compound, space group, functional, hyperbolic bandwidth [eV], mean interband ε″ (800–2500 nm)
Cu5Zn2Ga2, C2/m, DFT (r2SCAN), 0.00, 43
AlNiRh2, "P4/mmm, No. 123", DFT (r2SCAN), 0.00, 55
ordered Hf0.5Ti0.5W7, "Cmmm, No. 65", DFT (r2SCAN), 0.00, 38
Pd4CuSe8, "R-3m, No. 166", DFT (r2SCAN), 0.00, 29
Pt2Ca8Sb, "C2/m, No. 12", DFT (r2SCAN), 0.00, 27
SnY5S5, "C2/m, No. 12", r²SCAN+rVV10, 0.00, 3.5
PtMo2Ti3, "P4/mmm, No. 123", DFT (r2SCAN), 0.00, 58
Nb3Bi2S6, "P63/mcm, No. 193", DFT (r2SCAN), 0.00, 6.4